When selenium-site sulfur in paraguanajuatite (Bi2Se3) (lattice site of multiplicity 3 and Wyckoff letter a, bonded to 6 Bi, bond lengths averaging 3.07 Å) is calculated with DFT-HSE06 (remark: this method missed its lab check), the only stable charge state is 0.00 e.

We ran DD-RSH-CAM on aluminum-site erbium in Al4Sb3As (P-43m) (alloy with an ordered atomic arrangement) and found that its only stable charge state is 0.00 e.

When lead-site manganese in rock salt PbSe (Fm-3m) is calculated with DFT-HSE06 (remark: this method missed its lab check), the only stable charge state is 0.00 e.

When titanium-site germanium in Pb2ZrTiO6 (R3m) is calculated with r2SCAN with HSE06 band edges (remark: a further charge may be stable), the only stable charge state is 0.00 e.

We ran DFT-HSE06 on argon at an interstitial site in 2H-MoSe2 (P63/mmc) (remark: a lower state may be missing; this method missed its lab check) and found that its only stable charge state is 0.00 e.